HSE06 + Boltzmann transport with a constant mean free path gives RbTe6 [C2/c] (at the r2SCAN equilibrium geometry, lattice constants ordered b < a < c) (remark: the same calculation in r2SCAN missed its lab check; without dispersion, so weakly bound layers or chains may lie too far apart; so anisotropic that a polycrystal's value can lie far from the mean; numerically unsure, as it hardly conducts in one direction) an ordinary RH at 295 K (low-field limit, directional average, negative if electron-like) of 54.1 ×10⁻¹⁰ m³/C.
RPBE on r2SCAN+rVV10 geometries predicts that FE BaTiO3 (tetragonal, P4mm, (001) orientation) between the Co-terminated faces of two CoAl(001) electrodes shorted together (16 cation planes thick, ending in TiO2 below and BaO above, CsCl-type CoAl strained to fit the film, abrupt single-domain model) (remark: not checked against measurements) has a Eup − E_down per unit area of 0.03 J/m^2.
r2SCAN+rVV10 gives wz-Al0.75Sc0.25N with a cation-site Y concentration of 16.7% (film orientation (0001), biaxial strain -2%, one Al28Sc12Y8N48 SQS, switching path: uniform, via layered hexagonal) (remark: this method missed its lab check; real films switch at far lower fields) a forward intrinsic coercive field (maximum-slope estimate from the switching path) of 30.8 MV/cm and an ideal coercive field from the steepest point of the switching energy profile, backward of 32.7 MV/cm.
HSE predicts that fluorine at the germanium position (FGe) in ordered Ge0.25Si0.75 [P-4m2] (alloy with ordered site occupancies) (remark: a charge may not be stable; this method missed its lab check) has a (0/-1) CTL above the VBM of 0.82 eV and a (0/-1) CTL below the CBM of 0.10 eV.
ωB97M(2)//PBE0-D3(BJ) gives the gas-phase reaction HfCl2(OH)2 → HfCl(OH)2 + Cl (remark: not checked against measurements) a BDE_298 of 509.1 kJ/mol.
PBEsol (partly with r2SCAN force constants) + T-matrix and Boltzmann transport gives carbon at the nitrogen position (CN) in cubic BN (defect charge -1, concentration 1e20 cm⁻³, carrier-phonon scattering not included) (remark: the same calculation in r2SCAN missed its lab check on dopants that give free carriers; the defect's scattering is probably a little low) a relative reduction in κph (300 K) of 1.9 % and an additional thermal resistivity at 300 K of 0.023 m K/kW.
HSE gives Pca2₁ Hf0.5Zr0.5O2 with 6.25% Ge on the cation sites (σ = 0, Hf15Zr15Ge2O64 SQS (one configuration), monodomain, direction 1 = longest axis, direction 3 = +P defined from the fluorite structure) (remark: not checked against measurements) an elastic stiffness C11 of 258 GPa, an elastic stiffness C22 of 388 GPa, an elastic stiffness C33 of 388 GPa, an elastic stiffness C23 of 131 GPa, an elastic stiffness C13 of 67 GPa and an elastic stiffness C12 of 103 GPa.
PBE0-D3(BJ) on r2SCAN+rVV10 geometries predicts that the reaction Si-CH3 + NH3 → Si-NH2 + CH4 of one molecule with one Si-CH3 bond in OSG network (SiCOH) of composition Si22C22O33H66 with as many CH3 groups as silicon atoms (scissile bond of 1.84 Å chosen to give a low-energy transition structure, attacked Si center bearing 3 O and 1 C, departing C bearing 3 H and 1 Si, angled 111°, 111° and 112° from that bond) (remark: not checked against measurements; the glass is a bond-switching model) has an energy of the pre-reaction complex relative to the gas-phase molecule and the bare glass of -0.27 eV.
HSE predicts that chromium at the hafnium position (CrHf) in monoclinic HfO2 [P21/c] (charge -2, spin 2, about C1 symmetry, nucleus: Cr with 4 O at 1.98 to 2.13 Å, part of the defect and with the most spin) (remark: transition-metal guests' couplings missed their lab check; the orbital term is left out, and may be large) has a ⁵³Cr principal hyperfine coupling constant (smallest in magnitude) of 7.33 MHz, an intermediate-magnitude principal value of the ⁵³Cr hyperfine tensor of 21.2 MHz, a ⁵³Cr A-tensor principal component of largest magnitude of 25.2 MHz and a core-polarization correction to the Fermi-contact hyperfine coupling of chromium-53 of 51.9 MHz.
r2SCAN+rVV10//rev-vdW-DF2 gives the reaction OH* → H* + O* on Cu(111) (remark: not checked against measurements) a ΔrE for separately adsorbed species of 0.50 eV.
optB88-vdW//r2SCAN+rVV10 predicts that MoO2Cl2 adsorbed on a full inhibitor layer of butylamine (bound by BuNH2 → C4H10N* + ½ H2; 5.6 per nm²) on clean TiN (100) facet (slab cell with a surface area of 1.78 nm²) (remark: not checked against measurements; it binds more strongly between the inhibitors) has an E_ads of the molecule (negative = bound) of -0.71 eV.
r²SCAN gives Pca2₁ Hf0.5Zr0.5O2 with 6.25% Lu on cation sites, compensated by vacancies on 1.56% of O sites ((001)-oriented film, ε = -2% (biaxial), one Hf15Zr15Lu2O63 special quasirandom structure, monodomain, x1 along the long cell axis, x3 along P referenced to fluorite) (remark: not checked against measurements) an elastic stiffness C44 of 89 GPa, an elastic stiffness C55 of 90 GPa and an elastic stiffness C66 of 133 GPa.
r²SCAN predicts that oxygen at an interstitial site (O_i) in Hf [P63/mmc] (energetically preferred site, O with 6 neighboring Hf) has an energy quantum of the softest of the three localised oxygen vibrations with the host held fixed of 51 meV, an O vibrational energy ħω (middle of three modes, frozen host lattice) of 51 meV and a highest of the three localised-mode energies of oxygen (frozen host) of 51 meV.
r2SCAN+rVV10 gives HF adsorbed on amorphous Al2O3 with 7.2 OH per nm² (coverage 0.90 per nm², intact) (remark: one small patch, and a learned potential made the glass; the surface is metastable, as it has a lower form; at best metastable, as a reacted form is lower in r2SCAN+rVV10) a slab deformation energy of 0.21 eV, a distortion energy of the adsorbate, E_dist,ads of 0.37 eV, a ΔE_int of the deformed adsorbate and slab of -1.52 eV, a nonlocal vdW term of the adsorption energy of -0.07 eV, a zero-point energy change upon adsorption (ΔZPE) of 0.05 eV and a highest harmonic ν̃ of the adsorbate of 1911 1/cm.
r2SCAN+rVV10 gives vacancy-compensated Sc-doped Hf0.5Zr0.5O2 (monoclinic, P21/c) with 6.25% Sc on cation sites and 1.56% vacancies on O sites (-2% biaxial strain relative to the polar phase's (111) plane, lowest-energy orientation for this phase, one Hf15Zr15Sc2O63 SQS cell) (remark: not checked against measurements; the monoclinic phase is strongly distorted) an energy relative to the polar o-phase (Pca2_1) film of 6.3 meV per formula unit.
B2GP-PLYP-D3(BJ)//ωB97X-D3(BJ) gives the gas-phase dissociative electron attachment e⁻ + SnHI3 → SnI3⁻ + H (remark: not checked against measurements) a thermodynamic energy threshold E_thr at 0 K of -1.34 eV.